First-principles data

HSE06 run on O substituting for N near the Si3N4/GaN interfaces on both polar faces, in the GaN, 6.0 Å away from interface 2 with Si3N4, nitrogen face (000-1) (remark: one site in one model; shallow levels aren't counted) finished: sole stable charge state within the GaN band gap = 1 e
HSE06 run on O on N's site near the interface of Al2O3 on GaN(0001), 6.2 Å into the GaN from interface 2, the N face, (000-1), of GaN against Al2O3 (remark: one site in one model; shallow levels aren't counted) finished: sole stable charge state within the GaN band gap = 1 e
TASK run on Ga substituting for Si near the SiO2/GaN interfaces on both polar faces, depth 3.5 Å in a-SiO2 from interface 1 with the Ga face (0001) of GaN, site with 4 O neighbours (remark: one site in one model; shallow levels aren't counted) finished: sole stable charge state within the GaN band gap = -1 e